Calculated properties

According to DFT-PBEsol, Ag1 Au1 Ge2 Sr1 (I-4m2) has a bulk modulus B_0 of 77 GPa.

According to DFT-PBEsol, C1 N1 Ta2 V2 (Pm) has a bulk modulus B_0 of 258 GPa.

At the DFT-PBEsol level, Al2 La1 Mg1 (P4/mmm) shows a bulk modulus B_0 of 57 GPa.

At the DFT-PBEsol level, Cd2 Pb1 Se2 Te2 Zn1 (Cm) shows a bulk modulus B_0 of 37 GPa.

At the PET-OMat-S+D3(BJ) (machine-learned potential) level, As1 Bi1 Mg4 N6 (Cm) shows a bulk modulus B_0 of 119 GPa.

According to SevenNet-l3i5+D3(BJ) (machine-learned potential), As1 Ge2 Mg2 P3 (C2) has a bulk modulus B_0 of 69 GPa.

At the SevenNet-0 (machine-learned potential) level, As1 S1 Sn2 (R-3m) shows a bulk modulus B_0 of 44 GPa.

According to PET-OMat-S (machine-learned potential), Ru1 Zn1 Zr2 (P4/mmm) has a bulk modulus B_0 of 130 GPa.

At the DFT-PBEsol level, Cu4 In2 Ti1 Zr1 (P4/mmm) shows a bulk modulus B_0 of 135 GPa.

According to rVV10, VSn2Se4Te2 (C2/m) (remark: not the ground state) has a bulk modulus B_0 of 39 GPa.

At the DFT-PBEsol level, Mg3ZnSe4 (P-43m) shows a bulk modulus B_0 of 52 GPa.

At the DFT-HSE06 level, Ge1 Ir1 Ru1 Ti1 (I-4m2) shows a bulk modulus B_0 of 261 GPa.

At the PET-OMAD-S (machine-learned potential) level, rhombohedral CdSnO3 shows a bulk modulus B_0 of 139 GPa. Measurements on CdSnO3 (phase not stated) find a bulk modulus of 185 GPa.

At the DFT-PBEsol level, Cr3 Ru4 V1 (Im-3m) shows a bulk modulus B_0 of 261 GPa.

At the DFT-PBEsol level, La1 S3 Se2 Te1 Tl3 Y2 (Cm) shows a bulk modulus B_0 of 41 GPa.

According to vdW-DF2, SrAg2Se2 (P-3m1) has a bulk modulus B_0 of 41 GPa.

At the BEEF-vdW level, Au1 Ca1 Sb1 (P63mc) shows a bulk modulus B_0 of 40 GPa.

At the MACE-MPA-0 (machine-learned potential) level, Ag1 Au1 In1 Ni1 (I-4m2) shows a bulk modulus B_0 of 106 GPa.

According to DFT-PBEsol, Pt1 Rh1 Ru1 V1 (Pmmm) has a bulk modulus B_0 of 300 GPa.

According to DFT-PBEsol, Bi4 Sb1 Y5 (Immm) has a bulk modulus B_0 of 61 GPa.

According to DFT (LDA), Cd1 S3 Se1 Zn3 (R3m) has a bulk modulus B_0 of 75 GPa.

At the PET-MAD-S 1.6 (machine-learned potential) level, Pt1 Rh1 Sc1 Sn1 (I-4m2) shows a bulk modulus B_0 of 145 GPa.

According to MACE-MPA-0 (machine-learned potential), Y2AgSn (Amm2) has a bulk modulus B_0 of 54 GPa.

At the DFT-PBEsol level, Al1 Ba1 Ga3 (I4mm) shows a bulk modulus B_0 of 55 GPa.

According to MACE-MPA-0 (machine-learned potential), Ag5Cu (Pmmm) has a bulk modulus B_0 of 87 GPa.

At the DFT-PBEsol level, Ag4 As2 Ba3 P2 Sr1 (Cm) shows a bulk modulus B_0 of 56 GPa.

At the PET-OMat-S (machine-learned potential) level, B1 C3 Mn8 (P422) shows a bulk modulus B_0 of 256 GPa.

At the DFT-HSE06 level, Fr1 H1 Ni1 (Cmcm) shows a bulk modulus B_0 of 18 GPa.

At the SevenNet-0 (machine-learned potential) level, SrRhNi (Imma) shows a bulk modulus B_0 of 86 GPa.

According to DFT-PBEsol, Al3 Mo1 Rh2 (P4/mmm) has a bulk modulus B_0 of 200 GPa.

According to DFT-r2SCAN, Rh3 Ru1 Sr8 (Pm-3m) has a bulk modulus B_0 of 34 GPa.

At the PET-OMAD-S (machine-learned potential) level, N2 Sr1 Zr1 (R-3m) shows a bulk modulus B_0 of 153 GPa.